DFT results

Crystal  Case  Theory  Remark  Apparent activation barrier, referenced to the gas-phase reactant [eV]  Transition-state destabilisation relative to the clean surface, both energies referenced to the gas (positive = less stable) [eV]
reaction Ru(dmbd)(CO)3* → Ru(dmbd)(CO)2* + CO* on Ru(0001) precovered with 7.5 H per nm²  1.59 nm² cell, dmbd: 2,3-dimethylbutadiene  optB88-vdW//rev-vdW-DF2  the same calculation in rev-vdW-DF2 missed its lab check on clean surfaces' barriers  -3.21  0.15